DFT results

RPBE//rev-vdW-DF2 gives the elementary step CH2C(C)C(C)CHCHC* + * → CH2C(C)CCHCHC* + C* on Ru(0001) a forward activation barrier from the adsorbed reactant of 1.42 eV.
rev-vdW-DF2 predicts that the reaction Ta((CH3)3CN)(N(CH3)2)3(NH)* → Ta((CH3)3CN)(HN(CH3)2)(N(CH3)2)2N* on N-terminated ε-TaN(10-11) (remark: this method missed its lab check) has a forward activation barrier from the adsorbed reactant of 1.18 eV.
rev-vdW-DF2 gives the reaction O2* → 2 O* on Co/Si-terminated CoSi2(110) (remark: this method missed its lab check; it probably has a faster way to split) a forward activation barrier from the adsorbed reactant of 0.03 eV and an Ea,app (from the gas-phase reactant) of -3.04 eV.
r2SCAN+rVV10//rev-vdW-DF2 predicts that the fragmentation of surface-bound SiBrCH3 into surface-bound CH3 and SiBr on the silicon-terminated (10-11) face of MoSi2 in its hexagonal form (remark: the same calculation in rev-vdW-DF2 missed its lab check) has a forward activation barrier from the adsorbed reactant of 1.19 eV.
rev-vdW-DF2 gives the dissociation of adsorbed CH3C(CH3)(O)NC(CH3)N into adsorbed CH3C(CH3)NC(CH3)N and O on Cu(111) (remark: this method missed its lab check) a forward activation barrier from the adsorbed reactant of 0.75 eV.
optB88-vdW//rev-vdW-DF2 predicts that the reaction Mo(NH2)(OH)* → Mo(H2O)(NH)* on Mo/N-terminated β-Mo2N(001) (remark: the same calculation in rev-vdW-DF2 missed its lab check; the program warned about an electronic state) has a forward activation barrier from the adsorbed reactant of 2.12 eV.
r2SCAN+rVV10//rev-vdW-DF2 gives the dissociation of adsorbed C2H5 into adsorbed CH3CH and H on Mo(321) (remark: the same calculation in rev-vdW-DF2 missed its lab check) a forward activation barrier from the adsorbed reactant of 0.84 eV.
optB88-vdW//rev-vdW-DF2 gives SiClF2* → SiClF* + F* on the Si-terminated Mo3Si(110) surface (remark: the same calculation in rev-vdW-DF2 missed its lab check) a forward activation barrier from the adsorbed reactant of 0.68 eV.
rev-vdW-DF2 gives the reaction OH* → H* + O* on Si-terminated TaSi2(10-12) (remark: this method missed its lab check) a forward activation barrier from the adsorbed reactant of 0.78 eV.
optB88-vdW//rev-vdW-DF2 predicts that the reaction SiH2* → SiH* + H* on Rh(111) (remark: the same calculation in rev-vdW-DF2 missed its lab check; a bond is so stretched that an adsorbate may be little more than its pieces; further bonds break past the saddle) has a forward activation barrier from the adsorbed reactant of 0.00 eV.
optB88-vdW//rev-vdW-DF2 gives SiH3SiH* → SiH3* + SiH* on Si-terminated RhSi(011) (MnP-type, b < a < c) (remark: the same calculation in rev-vdW-DF2 missed its lab check) a forward activation barrier from the adsorbed reactant of 0.57 eV.
rev-vdW-DF2 predicts that CH3Br* -> CH3* + Br* on γ-TiAl(110) with Al termination (remark: this method missed its lab check) has a forward activation barrier from the adsorbed reactant of 0.68 eV and an Ea,app (from the gas-phase reactant) of 0.31 eV.
optB88-vdW//rev-vdW-DF2 gives the dissociation of Al(N(CH3)2)2Cl* into Al(N(CH3)2)2* and Cl* on Al/Sc-terminated Al3Sc(111) (remark: the same calculation in rev-vdW-DF2 missed its lab check) a forward activation barrier from the adsorbed reactant of 0.49 eV and an Ea,app (from the gas-phase reactant) of -1.73 eV.
rev-vdW-DF2 predicts that the reaction NiF2* → NiF* + F* on Ni/Si-terminated NiSi(111) (remark: this method missed its lab check; the saddle has no imaginary mode on a rigid slab; the surface itself rearranges; the barrier may be too low, as DFT didn't follow the whole path) has a forward activation barrier from the adsorbed reactant of 0.13 eV.
optB88-vdW//rev-vdW-DF2 gives the reaction SiH3* → SiH2* + H* on Si-terminated TiSi(210) (axes b < c < a) (remark: the same calculation in rev-vdW-DF2 missed its lab check) a forward activation barrier from the adsorbed reactant of 0.26 eV.
RPBE//rev-vdW-DF2 gives CH3C(CH2)CH3* → CH3C(CH)CH3* + H* on the Al-terminated Al3Ti(110) surface (remark: the surface itself rearranges; the reactant is unbound in this method, so this means little) a forward activation barrier from the adsorbed reactant of 1.60 eV.
rev-vdW-DF2 predicts that the surface reaction IrF_ad → Ir_ad + F_ad on O/Ir(211) (O precoverage 11.0 atoms nm⁻²) (A = 1.09 nm²) (remark: this method missed its lab check on clean surfaces' barriers; the layer rearranges into a higher form than its reference, and a lower one may exist; the barrier may be too high, as the path starts above the reactants' lowest state; the search may have missed a lower arrangement of the layer) has a forward activation barrier from the adsorbed reactant of 0.49 eV.
r2SCAN+rVV10//rev-vdW-DF2 predicts that SiCl3I* → SiCl2I* + Cl* on the Si-terminated C54-TiSi2(111) surface (remark: the same calculation in rev-vdW-DF2 missed its lab check) has a forward activation barrier from the adsorbed reactant of 0.62 eV and an Ea,app (from the gas-phase reactant) of 0.15 eV.
RPBE//rev-vdW-DF2 gives release of N,N'-dimethylacetamidinate from adsorbed Al(Me-amd)(CH3)2 as Me-amd*, leaving Al(CH3)2*, on Al/Co-terminated CoAl(110) (Me-amd: N,N'-dimethylacetamidinate) (remark: a bond is so stretched that an adsorbate may be little more than its pieces; the barrier may be far too high, as the path may not begin at the reactant's lowest pose) a forward activation barrier from the adsorbed reactant of 0.55 eV.
rev-vdW-DF2 predicts that the reaction AlFI2* → AlI2* + F* on Al-terminated Al3Ta(110) (remark: this method missed its lab check) has a forward activation barrier from the adsorbed reactant of 0.66 eV and an Ea,app (from the gas-phase reactant) of -1.99 eV.
rev-vdW-DF2 gives the dissociation of adsorbed CH2NH2 into adsorbed CHNH2 and H on W(110) (remark: this method missed its lab check) a forward activation barrier from the adsorbed reactant of 0.53 eV.
r2SCAN+rVV10//rev-vdW-DF2 gives the reaction Rh(acac)(CO)* → Rh(CO)* + acac* on Al/Rh-terminated RhAl(110) (acac: acetylacetonate) (remark: the same calculation in rev-vdW-DF2 missed its lab check) a forward activation barrier from the adsorbed reactant of 0.84 eV.